SnTl2Ce (P4/mmm, #123); r2SCAN; electron occupation of the 5d subshell per cerium atom 2.3; centre of gravity of the occupied Ce 5d states with respect to the Fermi energy -2.39 eV; electron occupation of the 4f subshell per cerium atom 1.2; centre of gravity of the occupied Ce 4f states with respect to the Fermi energy -0.50 eV; electron occupation of the 6s subshell per thallium atom 1.4; centre of gravity of the occupied Tl 6s states with respect to the Fermi energy -6.30 eV